First-principles data

atomic N on the Si-terminated tetragonal WSi2(112) surface, lowest-energy site at a coverage of 1.2 N/nm² by rev-vdW-DF2 -> ν_min(N) (lowest of 3 modes, fixed host) 391 cm^-1, middle of the three vibrational frequencies of N (host atoms fixed) 505 cm^-1, vibrational wavenumber of N in the frozen host (highest of its three modes) 745 cm^-1
4H-silicon carbide (P63mc), S at the C position, at the h site of C, total magnetic moment 1 μ_B for q = +1 and 0 μ_B for q = 0 by HSE06 hybrid DFT (remark: from an extrapolated curve; such barriers missed their lab check, and real ones can be far lower) -> classical activation energy for electron capture at charge +1, from the CC diagram 0.00 eV